Task: estimate the r2SCAN+rVV10 result for a gain peak (mostly the antisymmetric C-H stretch of CH3 bonded to C) in the infrared difference spectrum (after less before, reacting groups only, field normal to the surface, 20 cm-1 line width) of the step O-H* + Mo(NtBu)2(NMe2)2 → O-Mo(NtBu)2(NMe2)* + HNMe2 on α-cristobalite SiO2(101) with 4.9 single silanols per nm² (1.6 nm² cell) (remark: not checked against measurements; the product may have lower forms).
Answer: IR intensity gain per cell, expressed as a single line of equal peak height 30 km/mol

Q: What does r2SCAN+rVV10 give for a gain peak (mostly the Si-H stretch of SiH bonded to three Si) in the infrared difference spectrum (after less before, reacting groups only, field normal to the surface, 20 cm-1 line width) of the step SbH3(g) → SbH2* + H* (at the two atoms of one dimer (bare Si and bare Si)) on clean Si(001)-2×1 (2.4 nm² cell) (remark: not checked against measurements; this method's intensities are noisy on Si and Ge, and weak ones by twofold or more; the product may have lower forms)?
A: The IR intensity gain per cell, expressed as a single line of equal peak height is 13 km/mol.